First-principles data

SCAN run on HfTiN2 (P4/nmm), (100) surface, 4.7 Å film (remark: doubtful: it includes the strain energy of another functional's geometry) finished: surface formation energy = 2.97 J/m²
PET-OMat-S+D3(BJ) (machine-learned potential) run on MgO (Fm-3m), (001) surface, 8.4 Å film finished: surface formation energy = 1.37 J/m²; vs experimental value: surface energy = 1.2 J/m² (rock-salt, (001) face)
CHGNet 0.3.0+D3(BJ) (machine-learned potential) run on wurtzite CdS (P63mc), (10-10) surface, 10.7 Å film finished: surface formation energy = 0.41 J/m²
DFT-PBE run on orthorhombic NiSiTi(100) surface (Pnma), film thickness 6.2 Å finished: surface formation energy = 2.61 J/m²